{"compound": "TiInSeS", "space_group": "R3m", "system": "on the lattice of ZrInSeS", "method": "vdW-DF", "computed VBM–CBM gap [eV]": 0.00}
{"compound": "Ga2AlBAs4", "space_group": "P-42m", "method": "evGW@r²SCAN", "computed VBM–CBM gap [eV]": 1.17}
{"compound": "CaNiGe", "space_group": "P4/nmm", "method": "r²SCAN", "computed VBM–CBM gap [eV]": 0.00}
{"compound": "Hg5BeSe2Te4", "space_group": "P3m1", "method": "HSE06", "computed VBM–CBM gap [eV]": 0.00}